## bare (110) face of tungsten, (tert-butylimido)tris(dimethylamido)tantalum adsorbed on a full inhibitor layer of aniline (bound by aniline → C6H6N* + ½ H2; 2.0 per nm²), less one molecule per cell,, A = 1.48 nm², P = 10 Pa
transition-state theory on optB88-vdW//r2SCAN+rVV10 results
remark: not checked against measurements; with estimated vibrations
log10(equilibrium coverage) of the molecularly adsorbed species at 250 °C, as a fraction of sites and with reactions neglected: 0.0

## amorphous In-Ga-Zn oxide (In:Ga:Zn = 1:4:1), O atom (neighbours Ga at 1.86 Å (which has 5 O), Ga at 1.88 Å (3 O), In at 2.08 Å (5 O); 3.38 Å from the defect) at an O vacancy holding one H (charge 0; as H on metal; the missing O was bonded to 1 In, 1 Ga and 1 Zn; nearest metals Ga at 1.7 Å, In at 1.8 Å, Zn at 2.1 Å, Ga at 3.5 Å and Zn at 3.6 Å)
HSE06 on r2SCAN geometries results
remark: a learned potential made the glass; it may ionize in a larger cell; this form is never the stable one in HSE06
s contribution to the local spin moment in the PAW sphere: 0.005 electrons
spin-up minus spin-down p occupancy of the atom's PAW sphere: 0.035 electrons

## am-SiO$_{2}$ with a surface OH concentration of 4.1 per nm², surface O atom (bonded to Si, and to Si of the adsorbate; 0.5 Å below the adsorbate-free surface's top heavy atom; one of 3 alike) beside the adsorbed product of the step O-H* + (O)2SiCl2* → (O)3SiCl* + HCl (earlier: SiCl4 binds at O-H and loses Cl as HCl, then the grafted group loses Cl as HCl to another O-H), at a coverage of 0.69/nm²
r2SCAN on r2SCAN+rVV10 geometries results
remark: one small patch, and a learned potential made the glass; the surface is metastable, as it has a lower form; the product may have lower forms
net Bader charge of the oxygen atom in the ground state: -1.60 e
Q$_{Bader}$ of O (final state, incl. core-hole charge): -0.89 e

## reaction Rh(acac)3(g) + 12 O2(g) → Rh(s) + 15 CO2(g) + 21/2 H2(g), acac: acetylacetonate
rev-vdW-DF2 results
remark: this method missed its lab check, putting depositions too far uphill
reaction energy without zero-point or thermal corrections: -45.18 eV
reaction free energy ΔG(T = 200 °C, p$_{i}$ = 1 bar for each gas): -54.20 eV
reaction free energy ΔG(T = 300 °C, p$_{i}$ = 1 bar for each gas): -55.70 eV
reaction free energy ΔG(T = 400 °C, p$_{i}$ = 1 bar for each gas): -57.24 eV

## reaction Ru(EtCp)* + O* → Ru(cyclo[C(CHCH3)CHCHCHCH])* + OH* on Ru(0001)
harmonic transition-state theory on r2SCAN+rVV10//rev-vdW-DF2 results
remark: the same calculation in rev-vdW-DF2 missed its lab check on barriers; the barrier may be too low, as DFT didn't follow the whole path
log₁₀(k$_{1}$/s⁻¹), forward step, per site with θ = 1 for each adsorbed reactant, T = 200 °C: -3.2
log₁₀(k$_{1}$/s⁻¹), forward step, per site with θ = 1 for each adsorbed reactant, T = 300 °C: -0.4
log₁₀(k$_{1}$/s⁻¹), forward step, per site with θ = 1 for each adsorbed reactant, T = 400 °C: 1.5
base-10 logarithm of the per-site reverse rate constant in s⁻¹ at 300 °C and unit coverages: 4.7

## gas-phase dissociative electron attachment e⁻ + SnMe(SiH3) → Sn(SiH3) + CH3⁻
PBE0-D3(BJ)//ωB97X-D3(BJ) results
remark: not checked against measurements
minimum energy thermochemically required for the reaction at 0 K: 2.30 eV

## amorphous oxide with a metal composition of In:Ga:Zn = 1:1:2, Ga atom (bonded to 4 O; 2.98 Å from the defect) at an O vacancy (charge +2; the missing O was bonded to 1 Ga and 2 Zn; nearest metals Zn at 2.4 Å, Zn at 2.5 Å, Ga at 3.0 Å, Zn at 3.6 Å and Zn at 3.6 Å)
r²SCAN results
remark: not checked against measurements; a learned potential made the glass; without the cell's charged background, about 0.2 eV higher per unit of positive charge; with the core hole its sign may differ
initial-state Ga 1s core-level binding energy shift relative to the Ga average in the defect-free film: 0.43 eV
initial-state Ga 1s core-level shift (CLS) from the same atom's binding energy in the pristine structure: 0.55 eV

## a free-standing (111) film of 5 cation layers cut from cubic (Fm-3m) HfO2, in-plane lattice relaxed, with areas as cut, bare, held to its symmetry
r2SCAN+rVV10 results
remark: not checked against measurements; keeps its phase only while its symmetry is held; the k-mesh can miss a band edge
electron affinity from the bulk CBM, averaged over both surfaces: 2.98 eV

## amorphous oxide with a metal composition of In:Ga:Zn = 2:1:1, In atom (bonded to 6 O; 2.66 Å from the defect) at interstitial H (charge +1; as a hydroxyl; nearest metals Zn at 2.4 Å, Ga at 2.5 Å, In at 2.6 Å, In at 2.7 Å and In at 2.7 Å)
r²SCAN results
remark: such values missed their lab check, which had only other elements; a learned potential made the glass
C_Q (e²qQ/h) of ¹¹⁵In: 204 MHz
EFG tensor asymmetry: 0.45

## freestanding (-101)-oriented monoclinic ZrO$_{2}$ (P21/c) thin film with a thickness of 8 cation layers, each surface carrying 3 added HCl per 35 Å²
r2SCAN on r2SCAN+rVV10 geometries results
remark: not checked against measurements; sensitive to the arrangement of H
absolute value of the vacuum-level discontinuity across the film: 0.01 eV

## cleavage of hydrogen from surface-bound RuHCl(CO)$_{3}$, with RuCl(CO)$_{3}$ and H both staying adsorbed, on RuAl(100) terminated by aluminum
RPBE//rev-vdW-DF2 results
remark: this method puts whole depositions too far uphill
ΔE of reaction with adsorbates at infinite separation: 0.15 eV

## H adatom on freestanding monolayer 1T-SnSe$_{2}$
dielectric-dependent range-separated hybrid r2SCAN results
remark: a shallow level, mostly set by the cell's size; depends on the cell's size; such values missed their lab check
ε(+1/0) − E$_{v}$: 1.61 eV
E$_{c}$ − ε(+1/0): 0.75 eV
ε(+1/0) vs. vacuum: -5.43 eV

## beta-Ga2O3 [C2/m], N on O's site next to a vacancy of Ga, charge -1, spin 1/2, on the Ga site with 4 O at a mean 1.84 Å and the O site with 3 Ga at a mean 1.87 Å, about C1 symmetry, nucleus: Ga with 3 O at 1.83 to 1.88 Å and 1 N at 1.93 Å, 1.93 Å from the atom with the most spin
DD-PBE0 on HSE06 geometries results
remark: this charge is never the stable one; the isotropic part lacks core polarization
Fermi contact term for ⁶⁹Ga: -110 MHz
anisotropic part (A∥ − a$_{iso}$)/2 of the ⁶⁹Ga hyperfine interaction: 5.99 MHz

## gaseous BaCl2, name: barium dichloride
r2SCAN-D4//ωB97X-D3(BJ) results
remark: not checked against measurements
ionisation energy (vertical): 9.34 eV
adiabatic IP: 8.69 eV
E(neutral) − E(anion) with both at the neutral equilibrium geometry: 0.83 eV
EA (adiabatic): 0.94 eV
negative-ion vertical detachment energy: 0.97 eV

## pristine α-Al$_{2}$O$_{3}$(0001), ordered monolayer of the carboxylic acid C13H26O2 (R-COOH → RCOO* + H*, R = dodecyl, H* on a surface anion), surface density 3.41 molecules per nm², 2 in each cell
BEEF-vdW on rev-vdW-DF2 geometries results
remark: this kind of calculation missed its lab check; such changes were mostly too negative
coating-induced vacuum level shift without band bending: -0.74 eV

## SiMe(OMe)3 adsorbed on bare Cu(111), molecular adsorption, coverage 1.14 nm⁻²
r2SCAN+rVV10 results
shortest adsorbate–surface O–Cu distance: 2.25 Å
largest Si-O bond length change upon adsorption: 0.022 Å
largest C-O bond length change upon adsorption: 0.022 Å
largest Si-C bond length change upon adsorption: -0.010 Å

## O⁺ fragment ion production via e⁻ + COF$_{2}$ → CF$_{2}$ + O⁺ + 2e⁻ in the gas phase
CCSD(T)//ωB97X-D3(BJ) results
remark: not checked against measurements
minimum energy thermochemically required for the reaction at 0 K: 20.20 eV

## Si-N cleavage reaction in the SiN_x wet etch by aqueous HF (model cluster Si(NH$_{2}$)$_{3}$-NHSi(NH$_{2}$)$_{3}$), associative pathway, 3 additional explicit waters, etchant concentration 1 mol/L
PBE0-D3(BJ)/SMD//B3LYP-D4 results
remark: this method missed its lab check
relative Gibbs energy of TS4 (Si-N bond breaking, 25 °C, separated reactants set to zero): -23.0 kJ mol⁻¹
G$_{rel}$ of the product complex (25 °C, reference: infinitely separated reactants): -76.9 kJ mol⁻¹

## amorphous In-Ga-Zn oxide (In:Ga:Zn = 2:1:3), In atom (bonded to 5 O and 1 H; to 6 O without the defect; 2.26 Å from the defect) at an O vacancy holding one H (charge +1; as H on metal; the missing O was bonded to 2 In and 1 Zn; nearest metals Zn at 1.8 Å, In at 2.0 Å, In at 2.3 Å, In at 3.3 Å and Zn at 3.5 Å)
r²SCAN results
remark: not checked against measurements; a learned potential made the glass; without the cell's charged background, about 0.2 eV higher per unit of positive charge; with the core hole its sign may differ
initial-state In 1s core-level binding energy shift relative to the In average in the defect-free film: -0.26 eV
initial-state In 1s core-level shift (CLS) from the same atom's binding energy in the pristine structure: 0.68 eV

## wurtzite AlN [P63mc], P on Al's site, charge -2, atom: Al with 5 N at 1.93 to 2.07 Å, 4.6 Å from the defect
r2SCAN ΔSCF results
remark: such values missed their lab check, which had only other elements
Al 2p core-level shift relative to the perfect crystal: -0.96 eV
initial-state term of ΔE$_{B}$(Al 2p) (defective minus perfect crystal): -0.84 eV
screening contribution to the Al 2p binding-energy shift with respect to the pristine crystal: -0.12 eV

## CoSi$_{2}$(111) (bare, Si-Co-Si termination), surface Si atom (bonded to 3 Co and 2 Si, and to N of the adsorbate; 0.1 Å above the adsorbate-free surface's top heavy atom; one of 3 alike) beside intact adsorbed Hf(NEtMe)4, at a coverage of 0.91/nm²
r2SCAN+rVV10 results
min. Si-Co bond distance: 2.27 Å
maximum bond distance r$_{max}$(Si–Co): 2.29 Å
minimum Si–Si bond length: 2.59 Å
upper end of the Si–Si bond-length range: 2.61 Å
interatomic distance of the Si-N bond (substrate to adsorbate): 1.87 Å

## zinc-blende gallium phosphide, H dopant on a P site (HP), within the RTA at T = 300 K, neutral vacancy-interstitial-type complex with hydrogen off-center, concentration 1x10^20 cm^-3
PBEsol (partly with r2SCAN force constants) + T-matrix and Boltzmann transport results
remark: the same calculation in r2SCAN missed its lab check
50% accumulation frequency of the lattice thermal conductivity: 1.2 THz
phonon mean free path ℓ at which the normalised accumulated κ is 50%: 590 nm

## aqueous species Zn(CHN$_{4}$)(H$_{2}$O)$_{5}$⁺, octahedral, singlet, ligand bound by 1 ring N; ligand, in any protonation state: tetrazolate
ωB97M-V/SMD//B3LYP-D4 with 12 explicit outer waters results
total IAO charge on the outer water molecules: 0.31 e

## Lu-substituted wurtzite Al$_{0.67}$Sc$_{0.33}$N (16.7% cation-site substitution), relaxed lattice parameters and positions (zero stress), one Al$_{24}$Sc$_{16}$Lu$_{8}$N$_{48}$ SQS, no configurational averaging
HSE results
remark: not checked against measurements
a: 3.393 Å
c: 4.978 Å

## F dopant on the O site at the 180° (100) domain wall in orthorhombic Pca2_1 HfO$_{2}$, with the tetragonal pattern reversed and the polar layers in register, charge +1, defect at (0.25, 0.75, 0.25) of the non-polar parent's cell, 3-fold O site, one defect per 51 Å² of wall, wall moving with oxygen crossing the cation plane
r2SCAN on r2SCAN+rVV10 geometries results
remark: not checked against measurements; the wall slides freely from some places; uncorrected for its images' field, which can attract the wall
maximum cumulative energy rise as the domain wall passes the defect, easier direction: 0.411 eV
overall migration barrier of the domain wall past the defect in the harder direction: 0.413 eV

## bixbyite yttria, Sn dopant on an Y site (SnY), global-minimum configuration found for each charge state
DD-r2SCAN results
remark: not checked against measurements
ε(+1/−1) − E$_{v}$: 4.95 eV
pressure coefficient of the (+1/-1) charge transition level with respect to the valence band edge: 48 meV/GPa
d[E$_{C}$ − ε(+1/-1)]/dP: -19 meV/GPa

## β-silicon carbide, Fe dopant on a C site (FeC), neutral, Fe relaxed off-center, resembling a vacancy-interstitial pair
r²SCAN results
distance of the iron atom from its nominal lattice position: 1.16 Å

## a-InGaO (In:Ga = 1:2), O atom (bonded to 2 In and 1 Ga; 3.50 Å from the defect) at interstitial H (charge +1; as a hydroxyl; nearest metals Ga at 2.5 Å, In at 2.6 Å, In at 2.6 Å, In at 2.9 Å and In at 2.9 Å)
r²SCAN results
remark: such values missed their lab check; a learned potential made the glass; includes a lasting rearrangement of the glass
¹⁷O quadrupolar coupling constant C_Q: 5.27 MHz
EFG tensor asymmetry: 0.42

## step in which adsorbed Ir(CH$_{2}$CHCH$_{2}$)$_{2}$ and adsorbed O react to give adsorbed Ir(CH$_{2}$CHCH$_{2}$)(CH$_{2}$CHCH) and adsorbed OH on Ir(211)
harmonic transition-state theory on r2SCAN+rVV10//rev-vdW-DF2 results
remark: the same calculation in rev-vdW-DF2 missed its lab check on barriers
log₁₀(k$_{1}$/s⁻¹), forward step, per site with θ = 1 for each adsorbed reactant, T = 200 °C: -3.1
log₁₀(k$_{1}$/s⁻¹), forward step, per site with θ = 1 for each adsorbed reactant, T = 300 °C: -0.4
log₁₀(k$_{1}$/s⁻¹), forward step, per site with θ = 1 for each adsorbed reactant, T = 400 °C: 1.5
base-10 logarithm of the per-site reverse rate constant in s⁻¹ at 300 °C and unit coverages: -2.0

## a-InGaZnO$_{4}$ cooled at a rate of 270 × 10¹² K/s, Ga atom (neighbours O at 1.83, 1.85, 1.87 and 1.93 Å; nearest metal Zn at 3.19 Å; 2.29 Å from the defect) at interstitial H (charge 0; as H on metal; nearest metals Zn at 1.8 Å, Ga at 2.3 Å, Zn at 2.4 Å, Ga at 2.5 Å and Ga at 3.3 Å)
LAK on r2SCAN geometries results
remark: a learned potential made the glass; the structure isn't a minimum in HSE06; the isotropic part lacks core polarization; this form is never the stable one in HSE06
⁶⁹Ga Fermi-contact hyperfine constant: -61.0 MHz
⁶⁹Ga principal hyperfine coupling (smallest in magnitude): -58.8 MHz
intermediate-magnitude ⁶⁹Ga A-tensor principal component: -60.8 MHz
principal value of A(⁶⁹Ga) with the largest magnitude: -63.3 MHz

## cubic WAl$_{12}$ [Im-3, No. 204], cell and coordinates from the r²SCAN meta-GGA
r2SCAN + Boltzmann transport with a constant mean free path results
remark: this method missed its lab check
ordinary Hall coefficient R$_{0}$ in the weak-field limit at 295 K (negative for electron-like carriers): -5.92 ×10⁻¹⁰ m³/C

## NH$_{2}$/NH-bearing a-Si$_{3}$N$_{4}$ + 1.7 HCl(ads)/nm² in a rearranged geometry, simulation cell with a 1.16 nm² cross-section parallel to the surface
r2SCAN+rVV10 results
remark: a rebuilt layer, which a real surface needn't reach; one patch of a glass that a learned potential made
number of broken back bonds per cell: 3